a single Ir adatom at a B step (with a triangular microfacet), with Sb in every second site of its edge, of Ir(111) by RPBE (remark: the adatom is metastable, as it's lower once it enters or rearranges the surface; the added element's arrangement is assumed) => energy at the lower step edge relative to the terrace -0.753 eV
F on O's site in amorphous In-Ga-Zn oxide (In:Ga:Zn = 2:3:1), at an O site originally bonded to Ga at 1.87 Å, Ga at 1.93 Å, In at 2.18 Å, Fermi level at the conduction band minimum, against ½F2 and ½O2 by DFT-HSE06 (remark: a learned potential made the glass; not checked against measurements; one site in one model) => defect formation energy E^f[X^q] for q = +1 -0.85 eV, defect formation energy E^f[X^q] for q = -1 1.76 eV
gas-phase reaction TeMeEt → TeMe + Et by a collision-limit estimate on r²SCAN-D4//PBE0-D3(BJ) (remark: not checked against measurements; spin-orbit coupling is treated only roughly) => log10 of the upper-bound first-order rate constant (s⁻¹) in the high-pressure limit at 200 °C -2.3, log10 of the upper-bound first-order rate constant (s⁻¹) in the high-pressure limit at 300 °C 1.4, log10 of the upper-bound first-order rate constant (s⁻¹) in the high-pressure limit at 400 °C 3.9
wurtzite AlN in P63mc, Pt on Al's site, in its lowest form at each charge by DFT-HSE06 (remark: a doubtful electronic state; it may have changed its form; not checked against measurements) => formation enthalpy change of the defect in charge state -1 with -2% equibiaxial strain in the (001) plane, Fermi energy at the valence-band edge 308 meV
CHCOH adsorbed on the Ru(0001) surface by RPBE//rev-vdW-DF2 (remark: the same calculation in rev-vdW-DF2 missed its lab check on binding energies) => adsorption Gibbs free energy ΔG_ads(T, p) at T = 200 °C and p = 10 Pa, harmonic approximation -1.41 eV, adsorption Gibbs free energy ΔG_ads(T, p) at T = 300 °C and p = 10 Pa, harmonic approximation -1.13 eV, adsorption Gibbs free energy ΔG_ads(T, p) at T = 400 °C and p = 10 Pa, harmonic approximation -0.86 eV
the gas-phase dissociative electron attachment e⁻ + GeF3I → GeF3 + I⁻ by r²SCAN-D4//ωB97X-D3(BJ) (remark: not checked against measurements) => reaction threshold energy from thermochemistry at 0 K -0.32 eV
gas-phase reaction SiEt4 + NH3 → SiEt3(NH2) + C2H6 by transition-state theory on PBE0-D3(BJ) (remark: not checked against measurements; the barrier from the reactants' complex may be much higher) => log10 of the rate per molecule in s⁻¹ at a co-reactant partial pressure of 100 Pa and 200 °C -21.2, log10 of the rate per molecule in s⁻¹ at a co-reactant partial pressure of 100 Pa and 300 °C -16.9, log10 of the rate per molecule in s⁻¹ at a co-reactant partial pressure of 100 Pa and 400 °C -13.9
α-cristobalite SiO2 (101) with silanol number α_OH = 4.9 nm⁻² (single silanols), Cl atom (bonded to 2 Al) of intact adsorbed Al2Cl6, coverage 0.61 × 10¹⁴ cm⁻² by r²SCAN ΔSCF on r²SCAN+rVV10 geometries (remark: not checked against measurements; partly dissociated, with a bond stretched by over 18%; at best metastable, as a reacted form is lower) => Cl 2p3/2 XPS peak shift in binding energy, referenced to Cl with 2 bonded Al neighbours in Al2Cl6 vapour -1.34 eV, Cl 2p3/2 CLS in the initial-state approximation, relative to Cl bonded to 2 Al in an isolated Al2Cl6 molecule -0.58 eV, final-state relaxation contribution to the Cl 2p3/2 chemical shift from chlorine bonded to 2 aluminum atoms in the free Al2Cl6 molecule -0.76 eV
gaseous ZrCl(OMe)3, name: chlorotrimethoxozirconium by ωB97M-V//ωB97X-D3(BJ) (remark: not checked against measurements; the ion is at best metastable; a dipole-bound anion wouldn't show in this basis) => adiabatic electron affinity E_ea -0.02 eV
Rh in Fm-3m, open step along [11-2] on the (111) surface, unreconstructed, one layer high, from the vicinal (243) surface with terraces 8.0 Å wide by r²SCAN+rVV10 on rescaled PBEsol geometries (remark: this method missed its lab check; run without spin, though a magnetic state lies lower) => step energy per repeat unit along the edge 1053 meV, ledge energy per unit length 226.7 meV/Å
reaction Mo(CH2CHCH2)Cp(CO)2* → MoCp(CO)2* + CH2CHCH2* on Mo(111) by rev-vdW-DF2 (remark: this method missed its lab check) => E_a from the adsorbed reactant 0.31 eV, energy of the activated complex relative to the reactant in the gas phase -3.59 eV
single tantalum adatom on suspended monolayer ZrS2 (1T polytype) without defects, transition state for permeation through the layer by r²SCAN+rVV10 => atom-to-midplane distance of the sheet 0.91 Å, net atomic charge of Ta from Bader analysis 1.43 e, shortest tantalum–sulfur distance 2.27 Å, shortest tantalum–zirconium distance 2.84 Å, sheet distortion energy (E_dist) 5.80 eV